DFT results

Formula; Space group; System; Theory; Result
BaPd2Cd; Pmmn; -; TM; density of states within about 0.2 eV of the Fermi level 0.409 states/eV per atom
Y₃PdZn₂; P4/mmm; -2.4% uniaxial deformation along [001]; PET-OMat-S (machine-learned potential); volume 22.2 Å³ per atom